First-principles data

## hydroxylated wurtzite ZnO(0001) surface with 5.6 OH per nm² in bridge sites, surface Zn atom (bonded to 4 O; 1.3 Å below the adsorbate-free surface's top heavy atom; one of 3 alike) beside reacted HCOOH (split into OH (on Zn) and CHO (on O and Zn)), coverage 0.92 × 10¹⁴ cm⁻²
r2SCAN ΔSCF on r2SCAN+rVV10 geometries results
remark: the slab has an unscreened polarization field; the slab's own field lowers the top's lines by roughly 0.2 eV against the substrate's; its calibration, in a metal, may not carry over; other products may be lower
binding energy Eb of the zinc 2p3/2 level with respect to the vacuum level of the surface without adsorbates (calibrated to one measured line): 1024.52 eV